Crystal, Symmetry, System, Method, Formation energy [eV]
KBiSTe, R3m, "neutral bismuth-on-sulfur antisite, 28-atom supercell, elemental reference states", r²SCAN, 2.70